Computed values

The Sb_Sn defect in YScPd4Sn2 [R-3m, rhombohedral] (substitution level 1/8) was studied in r²SCAN+SOC (remark: doubtful: it includes the strain energy of another functional's geometry), where its energy of substitution equals -0.05 eV.
Within r2SCAN meta-GGA, the Vac_Sb^{0} defect (10-fold site) in Au5Ag2In6Sb2 [P1, triclinic] (periodic cell with 30 atoms) is found to have a mean density of states in a window of roughly ±0.4 eV centred on E_F of 0.348 states/eV per atom.
a PtCu2Al(010) slab [C2/m, monoclinic] (film thickness 6.9 Å) was studied in DFT-LDA (remark: doubtful: it includes the strain energy of another functional's geometry), where its surface energy equals 2.46 J m-2.
Within MACE-MPA-0 (machine-learned potential), La2PdO2 [I4/mmm, tetragonal] (remark: without LO-TO splitting) is found to have an ω_max(Γ) of 402 cm^-1.
Within HSE12, a (110)-oriented film of Ba2Zn (≈12 Å thick, Ba → Sr substitution at the outermost Ba sites) is found to have an electron work function of 2.71 eV.
a MgCd2STe2(010) slab [Cm, monoclinic] (film thickness 6.6 Å) was studied in r2SCAN meta-GGA, where its EA equals 3.49 eV.
a Ge6TeSe5(010) slab [Cm, monoclinic] (film thickness 11.9 Å) was studied in DFT (PBEsol), where its VBM depth below vacuum equals 4.84 eV.
Within mBEEF, a MgScS2(11-20) slab [R-3m, rhombohedral] (film thickness 9.0 Å) is found to have an electron work function of 3.11 eV.
Within HSE06 hybrid DFT, P substituting for Se (3-fold site) in Pt4CuSe8 [R-3m] (1 in 16) is found to have an energy of substitution of 0.64 eV.
Within r²SCAN+SOC, the Vac_Ta^{0} defect in TaPd6Bi [P4/mmm, tetragonal] (supercell size: 32 atoms, reference: pure elements) (remark: doubtful: it includes the strain energy of another functional's geometry) is found to have a defect formation energy of 1.85 eV.
Within HSE06 hybrid DFT, an ordered MgSe0.5Te0.5(110) slab [I-42d, tetragonal] (film thickness 4.4 Å) is found to have an average nearest-neighbour interatomic distance of 2.551 Å, a geometric slab thickness excluding atomic radii of 2.884 Å and a smallest interatomic separation of 2.496 Å.
Within HSE06 hybrid DFT, Zn substituting for Sn in Fe3Sn [P63/mmc] (1 in 6) (remark: doubtful: the cells may differ in a second way, such as a distortion that only some of them made, so their differences needn't come from the stated change) is found to have a cell spin magnetic moment of 52.1 μB and a largest atomic spin magnetic moment of 3.138 μB.
A neutral Se-on-Te antisite in HfPtSe2Te2 [P-3m1] (24-atom cell) was studied in DFT-LDA, where its mean density of states in a window of roughly ±0.4 eV centred on E_F equals 0.208 states/eV per atom.
Within DFT-LDA, the (10-10) surface of Au3Ag3Al2 [P-62m] (6.3 Å film) is found to have a calculated band gap E_g of 0.00 eV.
Within DFT (PBEsol), the Ta_V defect (site 2 of 4) in Nb3V8Al [P3m1, trigonal] (substitution level 1/24) is found to have an energy of substitution of 0.37 eV.
The Vac_Pd^{0} defect (next to 9 Pd and 3 Pt) in Pt2Pd5 [C2/m, monoclinic] (periodic cell with 28 atoms) was studied in DFT (PBEsol), where its mean density of states in a window of roughly ±0.4 eV centred on E_F equals 1.599 states/eV per atom.